First-principles data

1. tetragonal Al13Ni2V3 in I4/mmm: r²SCAN volumetric mass density 3.89 g cm⁻³, cohesive energy per atom 4.19 eV/atom
2. ZrPd3Si3 in Cmcm: r²SCAN volumetric mass density 7.78 g cm⁻³, formation energy ΔE_cp relative to the most competing phases 6 meV per atom, cohesive energy per atom 5.30 eV/atom, DOS(E_F) 0.25 per eV per atom